Simulation summary

| Crystal | Space group | Case | Theory | Remark | Result |
|---|---|---|---|---|---|
| edge-site Si(OH)-H Si-H oxidation on a ten-atom H-terminated silicon cage (Si(100) cluster model) by H2O2 with HCl, aqueous | - | 3 extra explicit H2O, preassociated etchant at 1 mol/L, multistep oxidation | PBE0-D3(BJ)/SMD//B3LYP-D4 | this method missed its lab check; the change with temperature is unreliable | log10 of the reaction rate per bond in 1/s from the Eyring equation at 80 °C with the preassociated etchant complex at 1 M -3.6 |
| gallium vacancy near the interface of Al2SiO5 with the (0001) surface of GaN | - | GaN side of interface 1, the Ga-face (0001) of GaN facing Al2SiO5, 6.1 Å in, 4 N neighbours | DFT-HSE06 | one site in one model; the defect moves or rebonds away from this site; not converged with the cell's size; this method missed its lab check; includes rebonding | E_T,vert(+3→+2) − E_V(GaN) 2.13 eV; relaxation energy after the vertical transition from charge +3 to +2 1.15 eV; E_T,vert(+2→+3) − E_V(GaN) 0.04 eV; relaxation energy after the vertical transition from charge +2 to +3 0.94 eV; offset ΔQ of the potential energy minima in the configuration coordinate diagram, +3/+2 5.3 amu^½ Å |
| reaction Ta(NH3)Cp(CO)2* → TaCp(CO)2* + NH3* on N-terminated ε-TaN(10-11) | - | - | RPBE//rev-vdW-DF2 | a bond is so stretched that an adsorbate may be little more than its pieces; a pose with a barely broken bond is lower; further bonds break past the saddle | transition-state energy relative to the adsorbed reactant 0.47 eV |
| amorphous In-Zn-O with In:Zn = 2:1 | - | O atom (of a hydroxyl; neighbours In at 2.21 Å (which has 6 O), In at 2.30 Å (5 O), In at 2.37 Å (6 O); H at 0.970 Å; 0.97 Å from the defect) at interstitial H (charge +1; as a hydroxyl; nearest metals In at 2.6 Å, In at 2.6 Å, In at 2.9 Å, In at 3.4 Å and In at 3.5 Å) | LAK with a full core hole on r2SCAN geometries | such values missed their lab check; a learned potential made the glass | ΔE_onset (O K-edge XAS, relative to the same atom without the defect) 2.11 eV; O K-edge XAS centroid shift vs. the same atom in the defect-free structure 0.87 eV |
| ZnTe | - | H interstitial complexed with a P dopant on a Te site, charge 0, C3v symmetry, local vibrational mode: the highest of 7 found about its light atoms, mainly a stretch of P-H | DFT-r2SCAN | the defect has a further local mode, which wasn't calculated | single-mode anharmonic fundamental ν_01 2142 cm^-1; anharmonic first-overtone frequency 4210 cm^-1; ν_anh(0→1) with D replacing H 1554 cm^-1; hydrogen-to-deuterium ratio of anharmonic vibrational wavenumbers 1.379; relative anharmonic correction to the harmonic frequency -4.0 % |
| MgZnO2 (Pmc21) with Cl on 6.25% of the O sites (2.6×10²¹ cm⁻³) | - | ordered alloy, periodic array of neutral dopants, site beside 2 Mg and 2 Zn, at the undoped r2SCAN lattice, site symmetry m, no spin-orbit coupling | LAK on r2SCAN geometries | not checked against measurements; another form is close in energy, and other methods may prefer it | number of conduction-band electrons per donor 1 |
| SH/H-terminated Ge(100)-(2×1) (one of each per dimer, all SH on the same side of the dimer row) | - | band of the bend of GeH bonded to three Ge (8 modes per cell) at the reacting site after the step S-H* + HfCl4 → S-HfCl3* + HCl, cell area 1.3 nm² | rev-vdW-DF2 | the product may have lower forms | intensity-weighted band center in the harmonic approximation 517 cm^-1 |
| o-Hf0.5Zr0.5O2 (Pca2₁, polar) | - | Hf16Zr16O64 SQS (one configuration), (011) film strained biaxially by +3%, collective polarization reversal with role reversal of polar and spacer layers | DFT-PBEsol | the same calculation in r2SCAN+rVV10 missed its lab check; real films switch at far lower fields | forward intrinsic coercive field (maximum-slope estimate from the switching path) 8.8 MV/cm; ideal coercive field from the steepest point of the switching energy profile, backward 8.6 MV/cm |
| clean (111) surface of copper | - | C atom (bonded to 3 H and C; one of 4 alike) of intact adsorbed Zr(NEtMe)4, coverage = 0.67/nm2 | r2SCAN+rVV10 | - | d(C–H) 1.09 angstrom; d_C-C 1.53 angstrom; vertical position with respect to the top non-H surface atom prior to adsorption 6.8 angstrom |
| amorphous Ga-Zn-O with Ga:Zn = 1:1 | - | Ga atom (bonded to 4 O; 3.20 Å from the defect) at an O vacancy (charge +2; the missing O was bonded to 2 Ga and 1 Zn; nearest metals Zn at 1.8 Å, Ga at 2.0 Å, Ga at 2.4 Å, Ga at 3.0 Å and Zn at 3.2 Å) | LAK on r2SCAN geometries | such values missed their lab check; a learned potential made the glass | gallium-71 quadrupolar coupling C_Q 22.4 MHz |
| CaF2 | Fm-3m | Na dopant on a Ca site complexed with a Na dopant on a Ca site, most stable geometry for each charge state | DD-r2SCAN | the spin is unsure; not checked against measurements | relaxation volume for q = +1, E_F at the VBM 6.2 Å3; defect relaxation volume in charge state +1 at E_F = E_CBM 17.5 Å3 |
| fluorinated wurtzite ZnO(10-10) with 11.9 F per nm² | - | etch step *ZnF + *O + HF(g) + H2O(g) → *ZnF-F + *O-H + H2O(g), where F is shared with Zn and Zn (HF splitting its H-F bond over ZnF and O, with H2O as the proton's relay), site Zn initially bonded to O (1.88 Å), O (1.93 Å), O (1.99 Å) and F (2.05 Å), 1.34 nm² cell | HSE06-D3(BJ)//r2SCAN+rVV10 | not checked against measurements; the surface is metastable, as it has a lower form | ΔE_ads of the co-adsorbed reactant pair (negative if favorable) -1.32 eV; ΔE (separated reactants → separated products) -0.80 eV; reaction energy from separated reactants to adsorbed products -1.72 eV; desorption energy of the gas-phase product 0.92 eV |